Simulation summary

Li2MgGeO4 (C2/m, no. 12) / DFT (PBEsol) (remark: doubtful) / directional harmonic mean hole mass ⟨1/mh*⟩⁻¹ 1.190 m_e